Calculated properties

r2SCAN predicts that orthorhombic GaAlPSb in #25 (+2% biaxial strain in the (010) plane) has a min. optical phonon freq. at Γ (imag. as negative) of 85.57 cm^-1.
vdW-DF2 predicts that ε-TiH₂ in #139 (+1.6% biaxial strain in the (001) plane) has a min. optical phonon freq. at Γ (imag. as negative) of 947.3 cm^-1.
CHGNet 0.3.0 (machine-learned potential) predicts that CaCoCO2 in P4/mmm has a min. optical phonon freq. at Γ (imag. as negative) of -350.2 cm^-1.
PET-OMat-S+D3(BJ) (machine-learned potential) predicts that rhombohedral InSe (+1% uniaxial strain along [0001]) has a min. optical phonon freq. at Γ (imag. as negative) of 37.61 cm^-1.
PET-OMat-S (machine-learned potential) gives AlSb in Cmcm (-1.5% uniaxial strain along [010]) a min. optical phonon freq. at Γ (imag. as negative) of 45.52 cm^-1.
PBEsol predicts that orthorhombic Hg₂MgSTe₂ in #44 (+1% uniaxial strain along [100]) has a min. optical phonon freq. at Γ (imag. as negative) of 14.69 cm^-1.
PBEsol gives rhombohedral RhPt in #166 (-0.8% biaxial strain in the (0001) plane) a min. optical phonon freq. at Γ (imag. as negative) of 125.1 cm^-1.
MACE-MPA-0 (machine-learned potential) gives tetragonal ErVO₄ in #119 a min. optical phonon freq. at Γ (imag. as negative) of -400.1 cm^-1.
MACE-MPA-0 (machine-learned potential) gives monoclinic SnCSiO₆ in #3 a min. optical phonon freq. at Γ (imag. as negative) of -144.7 cm^-1.
MACE-MPA-0 (machine-learned potential) predicts that rhombohedral Li₂ReMoO₆ in #148 has a min. optical phonon freq. at Γ (imag. as negative) of 156.0 cm^-1.
Measurements on unstrained KO3Br (rhombohedral, R3m) find a refractive index of 1.68 (single crystal, at 589 nm, in the basal plane). PBEsol predicts that rhombohedral KO₃Br in #160 (+1.5% shear strain between [0001] and [11-20]) has a min. optical phonon freq. at Γ (imag. as negative) of 98.85 cm^-1, a one-third of the trace of the high-frequency dielectric tensor of 3.057 and a direction-averaged n(0) of 1.748.
PBE predicts that hexagonal RbCa₄AsO₃ in #187 (-0.8% uniaxial strain along [0001]) has a min. optical phonon freq. at Γ (imag. as negative) of -28.91 cm^-1, a one-third of the trace of the high-frequency dielectric tensor of 4.343 and a direction-averaged n(0) of 2.084.
PBEsol predicts that MgZnPI in P3m1 (at 4 GPa) has a min. optical phonon freq. at Γ (imag. as negative) of 56.24 cm^-1.
PET-OMat-S (machine-learned potential) gives cubic Ga₃Zn in #221 a min. optical phonon freq. at Γ (imag. as negative) of 57.62 cm^-1.
MACE-MPA-0 (machine-learned potential) predicts that ZrSi2O6 in C2/c has a min. optical phonon freq. at Γ (imag. as negative) of 98.79 cm^-1.
rev-vdW-DF2 predicts that hexagonal Ge₂SiC in #187 has a min. optical phonon freq. at Γ (imag. as negative) of -197.0 cm^-1.